An O atom (bonded to 1 In and 2 Ga; 1.66 Å from the defect) at interstitial H (charge -1; as a hydroxyl; nearest metals Zn at 2.4 Å, Ga at 2.4 Å, Ga at 2.5 Å, Ga at 2.6 Å and In at 2.7 Å) in amorphous InGaZnO4 of low density (5.53 g/cm³) was studied in r2SCAN (remark: such values missed their lab check; a learned potential made the glass; metals trap two of the electrons, and in HSE06 such forms are almost never as stable as charge +1; includes a lasting rearrangement of the glass), where its quadrupole coupling C_Q of ¹⁷O equals 5.02 MHz and its field-gradient asymmetry η equals 0.47.

Within transition-state theory on optB88-vdW//r2SCAN+rVV10, the reaction C5H9O2* → C4H9* + CO2 at a full inhibitor layer of pivalic acid (bound by tBuCOOH → C5H9O2* + ½ H2; 3.8 per nm²) on bare Ru(0001) (1.57 nm² cell) (remark: r2SCAN+rVV10 missed its lab check on layers' densities and losses; a higher saddle may lie on the way; other bonds change too; with estimated vibrations) is found to have a Arrhenius activation energy of the forward reaction (250 °C) of 1.69 eV, a log10 of the rate constant of the forward reaction in s⁻¹ (250 °C) of -3.0 and a log10 of the reverse rate constant in s⁻¹ (250 °C) of 9.2.

the electron-induced dipolar dissociation of gaseous CuCl(PH₃) into Cl⁻ and Cu(PH₃)⁺ was studied in PBE0-D3(BJ)//ωB97X-D3(BJ) (remark: not checked against measurements), where its thermochemical threshold energy at 0 K equals 7.26 eV.

The reaction AsH2* + H* → AsH* + H2(g) (elimination from an adsorbed fragment; the group's H leaves with the other site's H) at two bonded surface atoms (Si-AsH2 and Si-H) on otherwise H-covered Si(110) (1.25 nm² cell) was studied in r2SCAN+rVV10 (remark: not checked against measurements), where its reaction energy (to the separated products, at the best site found) equals 1.36 eV.

Within DD-r2SCAN, a substitutional tellurium impurity at the oxygen site in monoclinic ZrO₂ (space group P2₁/c) (lowest-energy structure taken separately for each charge) (remark: not checked against measurements) is found to have a lowest principal value of the elastic dipole (positive if it expands the crystal) (charge +2, Fermi level at the valence band top) of 19.6 eV, a middle principal value of the elastic dipole (positive if it expands the crystal) (charge +2, Fermi level at the valence band top) of 22.3 eV and a highest principal value of the elastic dipole (positive if it expands the crystal) (charge +2, Fermi level at the valence band top) of 28.6 eV.

The reaction aniline → NHPh* + H* (by N-H scission, opening one of the surface's Si-O bonds) on dehydrated amorphous SiO₂ with 1.4 free OH groups per nm² and strained, exposed Si atoms (supercell area of 1.45 nm²) was studied in ωB97M-V//r2SCAN+rVV10 with a CCSD(T) cluster correction (remark: not checked against measurements; one patch of a glass that a learned potential made; the slab has a lower form), where its reaction energy (from the separated reactants to the adsorbed products) equals -2.07 eV.

gaseous Ga(OH)3 (name: trihydroxogallium) was studied in ωB97M-V//ωB97X-D3(BJ), where its change in the cation's energy on relaxing from the neutral's geometry equals -0.81 eV.

The reaction Hf(NMe2)4 → Hf(NMe2)3* + NMe2* (Hf(NMe2)4 = tetrakis(dimethylamido)hafnium) on bare NiAl(110) (0.92 nm² cell) was studied in RPBE//r2SCAN+rVV10 (remark: r2SCAN+rVV10 missed its lab check on barriers; crowded by its periodic images; the saddle may be that of another motion), where its activation barrier (from the adsorbed state) equals 0.79 eV and its transition-state energy (relative to the separated reactants) equals 1.30 eV.

Within r2SCAN+rVV10, an inhibitor layer of 3-hexyne (bound by hexyne → C6H9* + ½ H2) on bare Mo(110) (1.54 nm² cell) (remark: this method missed its lab check on layers' densities and losses) is found to have a reaction energy per added molecule (from 0 to 0.7 per nm²) of -3.76 eV, a reaction energy per added molecule (from 0.7 to 1.3 per nm²) of -3.72 eV, a reaction energy per added molecule (from 1.3 to 2 per nm²) of -3.54 eV, a reaction energy per added molecule (from 2 to 2.6 per nm²) of -3.50 eV, a reaction energy per added molecule (from 2.6 to 3.3 per nm²) of -2.00 eV and a reaction energy per added molecule (from 3.3 to 3.9 per nm²) of -1.28 eV.

Within optB88-vdW//PBE0-D3(BJ), the gas-phase reaction SiClI3 → SiClI + I2 (remark: not checked against measurements) is found to have a reaction enthalpy at 298 K of 244.9 kJ/mol.

dissociative ionization of gaseous Mo(CO)₂ by electron impact to give Mo(CO) + CO⁺ + 2 e⁻ was studied in CCSD(T)//ωB97X-D3(BJ) (remark: not checked against measurements; a ground state's spin is unsure), where its thermochemical threshold energy at 0 K equals 15.74 eV.

Interstitial Fe in monoclinic HfO2 (space group P21/c) (charge 0, spin 1, about C1 symmetry) was studied in PBEsol on HSE06 geometries, where its net spin on all the Fe atoms equals 2.12 electrons, its net spin on all the Hf atoms equals -0.23 electrons and its net spin on all the O atoms equals 0.11 electrons.

Within HSE06 on r2SCAN geometries, an O atom (bonded to 1 In, 1 Ga and 1 Zn at 1.86 to 2.16 Å) in amorphous mixed oxide of indium, gallium and zinc in the atomic proportions 3:2:1 (non-defective cell, melt-quench realization 1) (remark: such values missed their lab check; a learned potential made the glass; the sign means little, as η is near 1) is found to have a quadrupole coupling C_Q of ¹⁷O of 3.56 MHz.

the reaction Al(CH3CH(CH2)CH3)(CH3CH(CH3)O)* → Al(CH3CH(CH2)CH3)* + CH3CH(CH3)O* on Al-terminated Al3Ti(110) was studied in r2SCAN+rVV10//rev-vdW-DF2 (remark: the same calculation in rev-vdW-DF2 missed its lab check; the saddle has no imaginary mode on a rigid slab), where its activation barrier from the adsorbed reactant equals 0.80 eV.

The reaction N-H* + Ru(EtCp)2 → N-Ru(EtCp)* + EtCpH (Ru(EtCp)2 = bis(ethylcyclopentadienyl)ruthenium) on amorphous Si₃N₄ with 4.3×10¹⁴ cm⁻² NH₂ and 4.3×10¹⁴ cm⁻² NH (in-plane cell area 1.16 nm², pressure of the gas 10 Pa) was studied in transition-state theory on ωB97M-V//r2SCAN+rVV10 (remark: r2SCAN+rVV10 missed its lab check on sticking probabilities; a higher saddle may lie on the way; a lower path may exist; its edge-sharing tetrahedra may be unusually reactive; one patch of a glass that a learned potential made; the slab has a lower form), where its log10 of the reverse rate constant in s⁻¹ (250 °C) equals 8.1 and its log10 of the reaction probability per collision (250 °C) equals -24.2.

Within HSE06, a substitutional oxygen impurity at the carbon site in 3C-SiC (space group F4̄3m) (lowest-energy structure taken separately for each charge) (remark: a charge isn't stable at this strain; not checked against measurements) is found to have a change in formation energy at a hydrostatic volume change of -1.5% (charge 0) of 8 meV, a change in formation energy at a hydrostatic volume change of +1.5% (charge 0) of -12 meV, a change in formation energy at -2% biaxial strain in the (001) plane in the most favourable orientation (charge 0) of -46 meV, a change in formation energy at +2% biaxial strain in the (001) plane in the most favourable orientation (charge 0) of -77 meV, a change in formation energy at -1% strain under uniaxial stress along [110] in the most favourable orientation (charge 0) of -39 meV and a change in formation energy at +1% strain under uniaxial stress along [110] in the most favourable orientation (charge 0) of -54 meV.

an isolated pair of neutral Cr and Zn atoms (lowest electronic state found, head-on collision, by centre-of-mass energy) was studied in scalar-relativistic Hartree-Fock (remark: not checked against measurements), where its distance of closest approach (at 1000 eV) equals 0.525 Å and its distance of closest approach (at 3000 eV) equals 0.3701 Å.

Within r2SCAN+rVV10, the etch reaction Ir(s) + 2 HCl(g) + 3 CO(g) → IrCl2(CO)3(g) + H2(g) of Ir bulk crystal (space group Fm-3m) is found to have an overall reaction energy per atom removed of -1.50 eV.

gaseous Ti(C5Me5)⁺ (triplet, cation of: (pentamethylcyclopentadienyl)titanium) was studied in PBE0-D3(BJ)//ωB97X-D3(BJ) (remark: the singlet is spin-contaminated, so the true gap is probably about twice this), where its electronic energy of the singlet relative to the triplet equals 0.36 eV.

Within r2SCAN+rVV10, the reaction pyridine → C5H4N* + H* (by C-H scission) on clean W(110) (supercell area of 1.13 nm²) (remark: this method missed its lab check on barriers) is found to have an activation barrier (from the adsorbed state) of 0.79 eV and a transition-state energy (relative to the separated reactants) of -2.56 eV.

Within PBEsol on HSE06 geometries, a Si dangling bond (backed by three O) with added O (charge -1; 3.0 Å into the amorphous SiO2 from the interface; nearest its centre are O at 0.8 Å, Si at 0.8 Å and H at 1.6 Å) in a stack of SiO₂/Si(001) interface (remark: atoms' shifts narrowly missed their lab check; one small model of the interface; a bond of the stack has broken) is found to have an initial-state O 1s binding-energy shift caused by the defect (one atom 4.2 Å from the defect's centre) of -0.54 eV, an initial-state O 1s binding-energy shift caused by the defect (one atom 4.3 Å from the defect's centre) of -0.53 eV, an initial-state Si 2p binding-energy shift caused by the defect (one atom 4.4 Å from the defect's centre) of -1.72 eV and an initial-state O 1s binding-energy shift caused by the defect (one atom 4.4 Å from the defect's centre) of -0.41 eV.

An O atom (bonded to 4 Zn; 2.95 Å from the defect) at an O vacancy holding one H (charge +1; as H on metal; the missing O was bonded to 4 Zn; nearest metals Zn at 2.0 Å, Zn at 2.1 Å, Zn at 2.2 Å, Zn at 2.6 Å and Zn at 3.6 Å) in amorphous In-Zn oxide (In:Zn = 1:5) was studied in LAK on r2SCAN geometries (remark: such values missed their lab check; a learned potential made the glass; includes a lasting rearrangement of the glass), where its quadrupole coupling C_Q of ¹⁷O equals -1.98 MHz.

Within DD-PBE0 on HSE06 geometries, a substitutional fluorine impurity at the oxygen site neighboring a substitutional magnesium impurity at the indium site in bixbyite In₂O₃ (space group Ia3̄) (charge +1, spin 1/2, on the In site with 6 O at a mean 2.18 Å, about C1 symmetry, nucleus: Mg with 5 O at 2.07 to 2.22 Å and 1 F at 2.14 Å, part of the defect, 2.22 Å from the atom with the most spin) is found to have a quadrupole coupling eQVzz/h of ²⁵Mg of 6.96 MHz and a net spin on the atom (in its Voronoi cell) of -0.004 electrons.

Within r2SCAN+rVV10, perovskite (SrTiO₃)_8 containing 4 substitutional Ba at Sr positions (one quasi-random cell, stress-free, space group Cc) (remark: not checked against measurements) is found to have a mean bond length of Sr of 2.763 Å, a shortest bond of Sr of 2.681 Å, an effective coordination number of Sr of 11.8, a largest displacement of Sr from its ideal site of 0.11 Å, a mean bond length of Ba of 2.814 Å and a shortest bond of Ba of 2.742 Å.